DFT results

Task: estimate the vdW-DF-cx result for HfSnPt2Se8 in P2/m (+2.4% uniaxial strain along [100], other dimensions held).
Answer: ΔE vs. the undeformed cell 4.507 meV atom⁻¹ and stress along the uniaxial loading direction (positive for tension) 2.499 GPa

Task: estimate the EAM (force field) result for cubic copper in Fm$\bar{3}$m (applied [001]–[110] shear of +3.6%).
Answer: ΔE vs. the undeformed cell 4.198 meV atom⁻¹ and shear stress component 3.111 GPa

Q: What does vdW-DF-C09 give for rocksalt cadmium sulfide in Fm$\bar{3}$m (+4.5% uniaxial strain parallel to [001])?
A: The ΔE vs. the undeformed cell is 14.56 meV atom⁻¹ and the stress along the uniaxial loading direction (positive for tension) is 4.820 GPa.

Q: What does r2SCAN meta-GGA give for Ag2ScBO4 in I-4 (+2.4% shear strain between [100] and [001])?
A: The ΔE vs. the undeformed cell is 0.333 meV atom⁻¹ and the shear stress component is 0.398 GPa.

Task: estimate the DFT (PBEsol) result for monoclinic Al$_{3}$In$_{4}$P$_{6}$Sb in Cm (applied [001]–[010] shear of +3%).
Answer: ΔE vs. the undeformed cell 2.901 meV atom⁻¹ and shear stress component 1.280 GPa

Q: What does r2SCAN meta-GGA give for monoclinic RuPSe in P2$_{1}$/c (+1.5% (001) biaxial strain)?
A: The ΔE vs. the undeformed cell is 8.952 meV atom⁻¹ and the average of the two in-plane principal stresses (tension taken as positive) is 5.653 GPa.

Task: estimate the AM05 result for rhombohedral AuScO$_{2}$ in R$\bar{3}$m (+1% (0001) biaxial strain).
Answer: ΔE vs. the undeformed cell 1.828 meV atom⁻¹ and average of the two in-plane principal stresses (tension taken as positive) 2.010 GPa

Task: estimate the MACE-MPA-0 (machine-learned potential) result for monoclinic ordered PbS$_{0.25}$Te$_{0.75}$ in C2/m (+0.75% uniaxial strain parallel to [010]).
Answer: ΔE vs. the undeformed cell 0.248 meV atom⁻¹ and stress along the uniaxial loading direction (positive for tension) 0.320 GPa

Task: estimate the DFT (PBEsol) result for anticotunnite lithium oxide (-0.5% uniaxial strain parallel to [010]).
Answer: ΔE vs. the undeformed cell 0.092 meV atom⁻¹ and stress along the uniaxial loading direction (positive for tension) -0.782 GPa

Q: What does AM05 give for orthorhombic CdSiPBi in I2$_{1}$2$_{1}$2$_{1}$ (ε = +2.4% along [010], all other strain components zero)?
A: The ΔE vs. the undeformed cell is 3.612 meV atom⁻¹ and the stress along the uniaxial loading direction (positive for tension) is 1.871 GPa.

Task: estimate the r2SCAN meta-GGA result for trigonal Mo$_{2}$AlInO$_{8}$ in P$\bar{3}$m1 (+1% (0001) biaxial strain).
Answer: ΔE vs. the undeformed cell 1.785 meV atom⁻¹ and average of the two in-plane principal stresses (tension taken as positive) 1.760 GPa

Task: estimate the DFT (PBEsol) result for tetragonal WTa$_{2}$HfO$_{10}$ in P4mm (applied [110]–[001] shear of +5.4%).
Answer: ΔE vs. the undeformed cell 1.534 meV atom⁻¹ and shear stress component 0.979 GPa

Task: estimate the PET-OMat-S (machine-learned potential) result for SrCaO4 in C2 (+3% biaxial strain in the (001) plane, other dimensions held).
Answer: ΔE vs. the undeformed cell 13.38 meV atom⁻¹ and average of the two in-plane principal stresses (tension taken as positive) 4.648 GPa

Q: What does HSE12 give for trigonal AlGa$_{2}$Ni$_{2}$ in P$\bar{3}$m1 (+1% (0001) biaxial strain) (remark: doubtful)?
A: The ΔE vs. the undeformed cell is 2.650 meV atom⁻¹.

Q: What does r2SCAN meta-GGA give for rhombohedral AlGa$_{2}$BP$_{4}$ in R3m (-2.25% (11$\bar{2}$0) biaxial strain)?
A: The ΔE vs. the undeformed cell is 13.03 meV atom⁻¹ and the average of the two in-plane principal stresses (tension taken as positive) is -5.208 GPa.

Q: What does SevenNet-0+D3(BJ) (machine-learned potential) give for wurtzite-derived Zn$_{2}$PN$_{3}$ (+1% (010) biaxial strain)?
A: The ΔE vs. the undeformed cell is 1.976 meV atom⁻¹ and the average of the two in-plane principal stresses (tension taken as positive) is 2.988 GPa.

Q: What does vdW-DF-C09 give for KRb3Cl4F4 in Amm2 (+3.6% shear strain between [001] and [100])?
A: The ΔE vs. the undeformed cell is 0.450 meV atom⁻¹ and the shear stress component is 0.175 GPa.

Q: What does r2SCAN+D3(BJ) give for K2SrSnS4 in I-42m (-1.5% biaxial strain in the (001) plane)?
A: The ΔE vs. the undeformed cell is 2.222 meV atom⁻¹ and the average of the two in-plane principal stresses (tension taken as positive) is -0.930 GPa.

Q: What does rev-vdW-DF2 give for orthorhombic chromium disilicide in Fddd (+2% (001) biaxial strain)?
A: The ΔE vs. the undeformed cell is 8.175 meV atom⁻¹ and the average of the two in-plane principal stresses (tension taken as positive) is 5.333 GPa.

Task: estimate the MS-B86bl result for cubic copper nitride in Pm$\bar{3}$m ((110) in-plane biaxial strain of +2.4%, no out-of-plane cell relaxation).
Answer: ΔE vs. the undeformed cell 6.357 meV atom⁻¹ and average of the two in-plane principal stresses (tension taken as positive) 4.889 GPa

Q: What does PET-OMAD-S+D3(BJ) (machine-learned potential) give for rock-salt BaO in Fm-3m (+1% biaxial strain in the (110) plane, other dimensions held)?
A: The ΔE vs. the undeformed cell is 2.264 meV atom⁻¹ and the average of the two in-plane principal stresses (tension taken as positive) is 1.736 GPa.

Task: estimate the AM05 result for AlBAs2 in P-4m2 (+1% biaxial strain in the (001) plane).
Answer: ΔE vs. the undeformed cell 1.836 meV atom⁻¹ and average of the two in-plane principal stresses (tension taken as positive) 1.601 GPa

Q: What does r2SCAN meta-GGA give for gamma-TaNO ((001) in-plane biaxial strain of -2.4%, no out-of-plane cell relaxation)?
A: The ΔE vs. the undeformed cell is 29.06 meV atom⁻¹ and the average of the two in-plane principal stresses (tension taken as positive) is -14.95 GPa.

Q: What does r2SCAN meta-GGA give for monoclinic HgZn$_{2}$AgMg$_{2}$ in C2/m (+2.25% (001) biaxial strain) (remark: doubtful)?
A: The ΔE vs. the undeformed cell is 8.596 meV atom⁻¹.

Task: estimate the rev-vdW-DF2 result for tetragonal germanium disulfide in P4$_{2}$/nmc (applied [100]–[001] shear of +3.6%).
Answer: ΔE vs. the undeformed cell 1.060 meV atom⁻¹ and shear stress component 0.415 GPa

Q: What does PBEsol+D3(BJ) give for wurtzite zinc selenide ((10$\bar{1}$0) in-plane biaxial strain of -4.5%, no out-of-plane cell relaxation)?
A: The ΔE vs. the undeformed cell is 48.97 meV atom⁻¹ and the average of the two in-plane principal stresses (tension taken as positive) is -8.808 GPa.

Q: What does rVV10 give for monoclinic BiAlSe in P2$_{1}$/m (-1.2% uniaxial strain parallel to [010])?
A: The ΔE vs. the undeformed cell is 0.809 meV atom⁻¹ and the stress along the uniaxial loading direction (positive for tension) is -0.656 GPa.

Q: What does PET-OMat-S (machine-learned potential) give for tetragonal Al$_{2}$Co$_{3}$V in P4/mmm (+1.2% uniaxial strain parallel to [001])?
A: The ΔE vs. the undeformed cell is 0.690 meV atom⁻¹ and the stress along the uniaxial loading direction (positive for tension) is 1.422 GPa.

Q: What does MACE-MPA-0 (machine-learned potential) give for rhombohedral Ga$_{4}$InP$_{2}$As$_{3}$ in R3m (+2.4% (0001) biaxial strain)?
A: The ΔE vs. the undeformed cell is 11.47 meV atom⁻¹ and the average of the two in-plane principal stresses (tension taken as positive) is 3.094 GPa.

Task: estimate the DFT (PBEsol) result for triclinic PbZrCaO$_{5}$ in P$\bar{1}$ (ε = +2.4% along [100], all other strain components zero).
Answer: ΔE vs. the undeformed cell 5.079 meV atom⁻¹ and stress along the uniaxial loading direction (positive for tension) 4.731 GPa

Q: What does DFT (PBEsol) give for β-tellurium trioxide (-0.8% uniaxial strain parallel to [0001])?
A: The ΔE vs. the undeformed cell is 0.424 meV atom⁻¹ and the stress along the uniaxial loading direction (positive for tension) is -1.388 GPa.

Task: estimate the rigid-ion Morse (force field) result for orthorhombic titanium orthosilicate in Cmmm (applied [010]–[001] shear of +3%).
Answer: ΔE vs. the undeformed cell 1.597 meV atom⁻¹ and shear stress component 1.866 GPa